Simulation summary

[DD-RSH-CAM] luzonite AlGa3As4 in P-43m, P-for-Al substitution (P_{Al}), ordered alloy (remark: a charge may not be stable): zero-phonon line (ZPL) for hole capture at q = 0 = 1.05 eV, lattice reorganization energy λ (h⁺ capture, initial q = 0) = 1.33 eV, classical activation barrier to radiationless hole capture at a centre of charge 0 = 0.01 eV
[r2SCAN-D4//ωB97X-D3(BJ)] post-reaction complex of the gas-phase protolysis PtF6 + CH3C(O)OH → Pt(CH3C(O)O)F5 + HF, spin triplet (remark: not checked against measurements; strong spin-orbit coupling is left out): enthalpy relative to the separated reactants at 298 K = -105.7 kJ/mol
[r²SCAN] amorphous mixed oxide of indium, gallium and zinc in the atomic proportions 2:1:3, Zn atom (bonded to 4 O; 3.10 Å from the defect) at an O vacancy holding one H (charge -1; as H on metal; the missing O was bonded to 3 In and 1 Zn; nearest metals In at 2.0 Å, Zn at 2.4 Å, In at 2.4 Å, In at 2.5 Å and Zn at 2.9 Å) (remark: not checked against measurements; a learned potential made the glass; metals trap two of the electrons, and in HSE06 such forms are almost never as stable as charge +1; includes a lasting rearrangement of the glass; without the cell's charged background, about 0.2 eV higher per unit of positive charge; with the core hole its sign may differ): Zn 1s binding energy shift in the initial-state approximation, relative to the Zn mean in the pristine film = -0.05 eV, initial-state Zn 1s core-level binding energy shift relative to the same atom in the defect-free structure = 0.08 eV
[harmonic transition-state theory on optB88-vdW//rev-vdW-DF2] conversion of Ir(acac)* and H* into Ir* and Hacac* on an Ir(211) slab, Hacac: acetylacetone (enol), acac: acetylacetonate (remark: the same calculation in rev-vdW-DF2 missed its lab check on barriers; the saddle is only one stage's, and another may be higher; DFT didn't follow the whole path): log10 of the forward rate coefficient in s⁻¹ per surface site at 200 °C, for unit coverages of the reactants = -0.8, log10 of the forward rate coefficient in s⁻¹ per surface site at 300 °C, for unit coverages of the reactants = 1.6, log10 of the forward rate coefficient in s⁻¹ per surface site at 400 °C, for unit coverages of the reactants = 3.4, log10(k_rev/s⁻¹) at 300 °C, per site at unit coverages = 6.7
[ωB97M-V//ωB97X-D3(BJ)] gaseous Ge(hmds)(OH), name: (bis(trimethylsilyl)amido)(hydroxo)germanium (remark: not checked against measurements): first vertical ionization energy = 8.82 eV, adiabatic ionization energy (AIE) = 8.07 eV, EA_adiab = 0.44 eV, vertical electron detachment energy of the anion = 1.02 eV
[DD-PBE0 on HSE06 geometries] hexagonal La2O3 in P-3m1, Sc on La's site, charge -1, spin 1/2, about Cs symmetry, nucleus: La with 7 O at 2.32 to 2.75 Å, 3.98 Å from the atom with the most spin, mean of 2 alike (remark: hardly checked against measurements for such a metal; the cell is far too small for this state; the orbital term is left out, and may be large; the isotropic part lacks core polarization): ¹³⁹La isotropic hyperfine coupling constant = 17.8 MHz, b(¹³⁹La) (A∥ = a_iso + 2b) = -0.32 MHz
[HSE06 on r2SCAN geometries] amorphous In-Ga mixed oxide with a molar In-to-Ga ratio of 1:5, O atom (bonded to 3 Ga; 2.51 Å from the defect) at an O vacancy (charge 0; the missing O was bonded to 3 Ga; nearest metals Ga at 1.4 Å, Ga at 1.7 Å, Ga at 2.8 Å, Ga at 3.1 Å and Ga at 3.3 Å) (remark: such values missed their lab check; a learned potential made the glass; includes a lasting rearrangement of the glass): ¹⁷O quadrupole coupling constant (C_Q) = 6.82 MHz
[LDA] layered hexagonal ZnS alloyed with Ca (25% of the cation sublattice), flat layers imposed, fully relaxed Zn36Ca12S48 supercell, one special quasi-random structure (remark: not checked against measurements): ΔE relative to wurtzite = 198.6 meV per formula unit
[r2SCAN+rVV10] BaF2(111), top Ba atom (originally bonded to 7 F) carrying 1 HCOO (the surface has 1 F fewer), 1.48 nm² cell: q_Bader(Ba) = 1.71 e, combined Bader charge of the ligands = -0.88 e, outward shift of the Ba atom = 0.02 angstrom, shortest Ba–surface bond length = 2.59 angstrom, number of surface bonds retained by the Ba atom = 6
[r2SCAN+rVV10] 4 layers of GaSe stacked AbbA CaaC AbbA BccB (anion sites in capitals), anion positions in capital letters, lowest atomic plane first (remark: not checked against measurements): layer 1 contribution to the CBM (layers counted from the bottom) = 20 %, layer 2 contribution to the CBM (layers counted from the bottom) = 32 %, layer 3 contribution to the CBM (layers counted from the bottom) = 31 %, layer 4 contribution to the CBM (layers counted from the bottom) = 18 %
[ωB97X-D3(BJ)] gaseous RuH(OC6H5)(C6H6): electric dipole moment = 4.49 D
[PBEsol on r2SCAN geometries] Cu in Fm-3m, Cd on Cu's site (remark: not checked against measurements): heat of solution of Cd from bulk cadmium = 0.53 eV
[CCSD(T)//ωB97X-D3(BJ)] gaseous TeF6, name: tellurium hexafluoride (remark: not checked against measurements; a large triples correction): first vertical ionization energy = 16.12 eV
[ωB97M-V/SMD//B3LYP-D4] the aqueous oxidation of the Si-Si bond of SiH(OH)2-SiH3 (a cluster model of silicon) by H2SO5, 3 further explicit waters, etchant at 1 mol/L, its parts already together, one-step oxidation (remark: this method missed its lab check): ΔG_RC relative to isolated reactants (T = 25 °C) = 16.7 kJ/mol, ΔG‡ relative to separated reactants for 2 Si-O bonds forming, Si-Si bond breaking, O-O bond breaking and 3 H transfers, 25 °C = 80.8 kJ/mol, product-complex free energy at 25 °C, referenced to the free reactants = -542.0 kJ/mol
[rev-vdW-DF2] bare rutile SnO2(110), ordered monolayer of the phosphonic acid C12H27O3P (R-PO(OH)2 → RPO3H* + H*, R = dodecyl, H* on a surface anion), 2.33 molecules per nm², 1 per cell (remark: sensitive to the slab's thickness; protons moved, so the layer isn't quite the equation's product): number of gauche dihedrals in the tail chains = 0 per cell, average number of bonds to the surface = 2 per molecule, mean bond length between adsorbate O and surface Sn = 2.06 angstrom
[ωB97M-V/C-PCM//B3LYP-D4] the aqueous cleavage of the Si-O bond of SiF3-OSi(OH)3 (a cluster model of SiO2) by water, no further explicit waters, etchant at 1 mol/L, associative path (remark: this method missed its lab check): activation free energy at 25 °C (largest rise from the reactants or any earlier minimum) = 116.7 kJ/mol, log₁₀(k_TST/s⁻¹) per bond (pure H₂O, 25 °C) = -7.7
[transition-state theory with Eckart tunneling on PW6B95-D3(BJ)//ωB97X-D3(BJ)] gas-phase oxidative addition Ru(C2H5)Cp(CO) + HF → RuH(C2H5)CpF(CO) (remark: the same calculation in ωB97M-V missed its lab check on rates; part of the path wasn't followed, so the barrier may be higher; may be far slower at low pressure): log10 rate constant (cm3 molecule-1 s-1, 100 °C, high-P limit) = -25.6, log10 rate constant (cm3 molecule-1 s-1, 200 °C, high-P limit) = -22.9, log10 rate constant (cm3 molecule-1 s-1, 300 °C, high-P limit) = -21.1, log10 rate constant (cm3 molecule-1 s-1, 400 °C, high-P limit) = -19.9
[rev-vdW-DF2] reaction C2H2* → 2 CH* on Al/Co-terminated CoAl(110) precovered with 4.4 AlCl per nm², lateral cell area: 0.91 nm² (remark: not checked against measurements): reaction energy relative to isolated adsorbed species, without coadsorbate interactions = 0.42 eV
[HSE06-D3(BJ)//r2SCAN+rVV10] low-cristobalite SiO2(101) carrying 4.9 single (Q³) SiOH groups per 100 Å², reaction O-H* + Si(OMe)4 → O-Si(OMe)3* + MeOH (first ligand exchange), lateral cell size 1.63 nm²: energy of the slab's lowest unoccupied state relative to the vacuum level after reaction and removal of any gas-phase product = -0.91 eV
[r2SCAN-D4/SMD//B3LYP-D4 with no outer waters] the aqueous equilibrium [HfF3(H2O)5]⁺ + F⁻ ⇌ [HfF4(H2O)4] + H2O (remark: the same calculation in ωB97M-V/SMD missed its lab check; the method's mean absolute error on like measurements is 10.1 log units; a structure keeps a stray imaginary mode): log10 of the complex formation constant at 25 °C = 20.5
[HSE06] N on O's site with added H near the interface of amorphous HfO2 on amorphous In3GaZn2O8, 2.6 Å into the amorphous In3GaZn2O8 from interface 1 (remark: one site in one model; the passivant doesn't stay bonded at the defect): net spin polarization N↑ − N↓ in charge state +6 = 0.00 μ_B
[HSE06+D3(BJ)] tungsten vacancy near the interface of h-BN on monolayer WSe2, 3.2 Å into monolayer WSe2 from interface 2, site bonded to 6 Se (remark: one site in one model; one charge is only metastable; includes a wider rearrangement of the stack; the carrier is trapped on other atoms nearby; not converged with the cell's size; this method missed its lab check): unrelaxed -2 → -3 transition level above the valence band of monolayer WSe2 = 1.97 eV, relaxation energy after the vertical transition from charge -2 to -3 = 0.08 eV, unrelaxed -3 → -2 transition level above the valence band of monolayer WSe2 = 1.79 eV, relaxation energy after the vertical transition from charge -3 to -2 = 0.10 eV, ΔQ = (Σ m_i ΔR_i²)^½ between charge states -2 and -3 = 3.6 amu^½ Å
[r2SCAN+rVV10] Cs adatom on a free-standing 1T-ZrS2 monolayer with a nearest-neighbour S divacancy across the layer, one vacancy in the top and one in the bottom face, transition state for permeation through the layer: energy required to deform the sheet = 2.15 eV
[ωB97M-V/SMD//B3LYP-D4] the first transition state in the aqueous cleavage of the In-O bond of [In(OH)3-OSi(OH)3]⁻ (a cluster model of a silicate of In) by H2O2 (keeping its O-O bond), 3 further explicit waters, etchant at 1 mol/L, a path on which the metal first binds the new group; at this point: In-O forms: In–O(leaving group) Wiberg bond index = 0.39